DFT results

Crystal  System  Method  Remark  Result
Mo(NMe2)4 adsorbed on amorphous HfO2 with 6.7 OH per nm²  coverage 0.84 per nm², intact  HSE06-D3//r2SCAN+rVV10  not checked against measurements; one small patch, and a learned potential made the glass; at best metastable, as a reacted form is lower in r2SCAN+rVV10  adsorption energy (negative if bound) -1.37 eV
O atom adsorbed on the clean Ru(0001) surface  surface concentration 0.99E14 cm-2  rev-vdW-DF2  the same calculation in r2SCAN+rVV10 missed its lab check  adsorption energy (negative if bound) -6.14 eV; adsorption energy (against half a free O2 molecule) -3.06 eV
Si2Cl6 on unpassivated NiAl(110)  not dissociated, surface concentration 1.08E14 cm-2  rev-vdW-DF2  the same calculation in r2SCAN+rVV10 missed its lab check; at best metastable, as a reacted form is lower in r2SCAN+rVV10  adsorption energy (negative if bound) -0.46 eV
SiCl3CH3 adsorbed on Si-terminated TiSi(210) (axes b < c < a)  -  r2SCAN+rVV10//rev-vdW-DF2  the same calculation in rev-vdW-DF2 missed its lab check  adsorption energy (negative if bound) -0.64 eV; formation energy (against CH4(g), SiH4(g), HCl(g) and H2(g)) -3.13 eV
TiBr4 adsorbed on the bare (111) facet of Ir  not dissociated, surface concentration 0.98E14 cm-2  vdW-DF2  the same calculation in r2SCAN+rVV10 missed its lab check  adsorption energy (negative if bound) -1.29 eV
AlMe2Cl adsorbed on a free monolayer of WS2  coverage 0.72 per nm², intact  RPBE-D3//r2SCAN+rVV10  not checked against measurements; counts from the monomer, though the vapour can be largely dimers  adsorption energy (negative if bound) -0.63 eV
AlMe2(OiPr) adsorbed on TiN(111), with a full layer of O in the places of the next N  not dissociated, surface concentration 1.08E14 cm-2  r2SCAN+rVV10  not checked against measurements; an idealized termination; counts from the monomer, though the vapour can be largely dimers; a bond of the surface opens  adsorption energy (negative if bound) -2.19 eV
CO on a fluorinated rutile SnO2(110) slab with 4.7 terminal and 4.7 bridging F per square nanometre  not dissociated, surface concentration 0.78E14 cm-2  ωB97M-V//r2SCAN+rVV10  not checked against measurements; depends on the slab's thickness  adsorption energy (negative if bound) -0.22 eV
SiH3 adsorbed on Si(100)-(2×1) with one OH and one H per dimer, all OH on the same side of the row  not dissociated, surface concentration 0.85E14 cm-2  r2SCAN+rVV10  not checked against measurements; at best metastable, as a reacted form is lower in r2SCAN+rVV10; a bond of the surface opens  adsorption energy (negative if bound) -0.84 eV
Ru(EtCp)2 adsorbed on Al-terminated RuAl(100) precovered with 4.3 C2H5 per nm²  surface cell area 1.61 nm²  optB88-vdW//rev-vdW-DF2  the same calculation in rev-vdW-DF2 missed its lab check on clean surfaces  adsorption energy (negative if bound) -0.88 eV; change in adsorption energy from the clean surface (positive if weaker) 0.00 eV
Hf(OtBu)4 adsorbed on amorphous Si3N4 with 4.3 NH2 and 4.3 NH per nm²  coverage 0.43 per nm², intact  ωB97M-V//r2SCAN+rVV10  not checked against measurements; one small patch, and a learned potential made the glass; the surface is metastable, as it has a lower form  adsorption energy (negative if bound) -1.33 eV
HfCl4 on unpassivated GaN(10-10)  not dissociated, surface concentration 1.01E14 cm-2  rev-vdW-DF2//r2SCAN+rVV10  not checked against measurements  adsorption energy (negative if bound) -3.43 eV
BuOH adsorbed on amorphous SiO2 with 4.1 Si-CH3 per nm²  not dissociated, surface concentration 0.69E14 cm-2  ωB97M-V//r2SCAN+rVV10  not checked against measurements; one small patch, and a learned potential made the glass  adsorption energy (negative if bound) -0.66 eV
atomic O adsorbed on hydroxylated anatase TiO2(001), with 4.7 terminal OH per nm²  surface concentration 0.78E14 cm-2  rev-vdW-DF2//r2SCAN+rVV10  not checked against measurements; the real surface's reconstruction is left out; a bond of the surface opens  adsorption energy (negative if bound) -2.36 eV; adsorption energy (against half a free O2 molecule) 0.72 eV
Co(CO)3(NO) adsorbed on Si-terminated CoSi2(111) precovered with 2.7 O per nm²  1.12 nm² cell  r2SCAN+rVV10//rev-vdW-DF2  the same calculation in rev-vdW-DF2 missed its lab check on clean surfaces; the surface itself rearranges  adsorption energy (negative if bound) -0.61 eV; change in adsorption energy from the clean surface (positive if weaker) -0.15 eV
SiCl3CH3/W(110)  -  RPBE//rev-vdW-DF2  the same calculation in rev-vdW-DF2 missed its lab check  adsorption energy (negative if bound) 0.39 eV; formation energy (against CH4(g), SiH4(g), HCl(g) and H2(g)) -1.57 eV
HCHO/Cu(111)  -  optB88-vdW//rev-vdW-DF2  the same calculation in rev-vdW-DF2 missed its lab check  adsorption energy (negative if bound) -0.30 eV; formation energy (against CH4(g), H2O(g) and H2(g)) 1.97 eV
atomic S adsorbed on bare NiSi(010), in the setting Pnma, whose b is the shortest axis  surface concentration 0.89E14 cm-2  r2SCAN+rVV10  not checked against measurements; the thin slab distorts; the surface is metastable, as it has a lower form; a bond of the surface opens  adsorption energy (negative if bound) -5.24 eV
Si0.5Ge0.5(100)-(2×1) with H-capped dimers (one H per dimer atom) and adsorbed HfF4  not dissociated, surface concentration 0.82E14 cm-2  rev-vdW-DF2//r2SCAN+rVV10  not checked against measurements; one random arrangement of the alloy  adsorption energy (negative if bound) -0.45 eV
NF3 adsorbate on 4H-SiC(0001) with a complete Si–H termination layer  not dissociated, surface concentration 1.02E14 cm-2  rev-vdW-DF2//r2SCAN+rVV10  not checked against measurements  adsorption energy (negative if bound) -0.10 eV
AlEt3 adsorbed on amorphous InGaZnO4 with 6.9 OH per nm²  not dissociated, surface concentration 0.86E14 cm-2  RPBE-D3//r2SCAN+rVV10  not checked against measurements; one small patch, and a learned potential made the glass; counts from the monomer, though the vapour can be largely dimers; the surface is metastable, as it has a lower form; at best metastable, as a reacted form is lower in r2SCAN+rVV10  adsorption energy (negative if bound) -1.70 eV
SiH3CH3 adsorbed on the Si-terminated HfSi(210) surface (b < c < a)  -  optB88-vdW//rev-vdW-DF2  the same calculation in rev-vdW-DF2 missed its lab check  adsorption energy (negative if bound) -1.20 eV; formation energy (against CH4(g), SiH4(g) and H2(g)) -0.96 eV
adsorbed MoF6 on Si-terminated tetragonal MoSi2(112)  -  rev-vdW-DF2  this method missed its lab check  adsorption energy (negative if bound) -2.46 eV; formation energy (against Mo(s), HF(g) and H2(g)) -3.90 eV
TiF3(ads) on Al3Ti(110) with Al termination  -  r2SCAN+rVV10//rev-vdW-DF2  the same calculation in rev-vdW-DF2 missed its lab check; may include the slab's own magnetism  adsorption energy (negative if bound) -2.77 eV; formation energy (against Ti(s), HF(g) and H2(g)) -6.25 eV
Hf(MeCp)2Me(OMe) adsorbed on bare Co(0001)  not dissociated, surface concentration 0.68E14 cm-2  rev-vdW-DF2  the same calculation in r2SCAN+rVV10 missed its lab check; at best metastable, as a reacted form is lower in r2SCAN+rVV10  adsorption energy (negative if bound) -1.26 eV
MoOBr2 bound to the (001) face of β-Mo2N terminated by both molybdenum and nitrogen  -  rev-vdW-DF2  this method missed its lab check; some starts fell apart, so it may be short-lived  adsorption energy (negative if bound) -4.87 eV; formation energy (against Mo(s), HBr(g), H2O(g) and H2(g)) -3.94 eV
AlMe3 adsorbed on GaAs(100)-(2×2), ending in As-S pairs  not dissociated, surface concentration 0.78E14 cm-2  ωB97M-V//r2SCAN+rVV10  not checked against measurements; counts from the monomer, though the vapour can be largely dimers; at best metastable, as a reacted form is lower in r2SCAN+rVV10  adsorption energy (negative if bound) -1.02 eV
HBr adsorbed on the hydroxylated (010) surface of β-Ga2O3 bearing 5.8 terminal OH/nm² and 5.8 bridging OH/nm²  not dissociated, surface concentration 0.73E14 cm-2  RPBE-D3//r2SCAN+rVV10  not checked against measurements; at best metastable, as a reacted form is lower in r2SCAN+rVV10  adsorption energy (negative if bound) -0.33 eV
CH2CO/Mo(111)  -  RPBE//rev-vdW-DF2  the same calculation in rev-vdW-DF2 missed its lab check  adsorption energy (negative if bound) -1.89 eV; formation energy (against CH4(g), H2O(g) and H2(g)) 2.06 eV
MoOCl4 on clean α-MoO3(010)  not dissociated, surface concentration 0.77E14 cm-2  rev-vdW-DF2//r2SCAN+rVV10  not checked against measurements  adsorption energy (negative if bound) -0.58 eV
GaCl adsorbed on hydroxylated α-Al2O3(0001), with 15.3 bridging OH per nm²  coverage 0.73 per nm², intact  RPBE-D3//r2SCAN+rVV10  not checked against measurements; partly dissociated, with a bond stretched by over 18%  adsorption energy (negative if bound) -0.97 eV
atomic F on Cl/Ge(111) with a single Cl bonded to each top Ge atom  surface concentration 0.80E14 cm-2  HSE06-D3//r2SCAN+rVV10  not checked against measurements; the program warned about an electronic state; the gap nearly closes, so it's sensitive to the cell and method  adsorption energy (negative if bound) -2.15 eV; adsorption energy (against half a free F2 molecule) -1.38 eV